Calculations on CuGe$_2$As$_3$ in Cc (compare: mixture) with DFT-PBEsol yield a volume in PBEsol of 21.82 Å³ per atom and a formation energy in PBEsol of -0.015 eV per atom.